First-principles data

[r2SCAN+D3(BJ)] C4H4GaI3N2 (space group P-1, No. 2), (001) in-plane biaxial strain of +1.6%, no out-of-plane cell relaxation: calculated minimum direct band gap = 2.571 eV